DFT results

[r²SCAN with semicore states] amorphous InGaZnO4 of low density (5.53 g/cm³), O atom (bonded to 2 In and 2 Zn at 1.94 to 2.32 Å), defect-free, quenched sample 4 (remark: such values missed their lab check; a learned potential made the glass; the sign means little, as η is near 1): quadrupole coupling C_Q of ¹⁷O = 1.01 MHz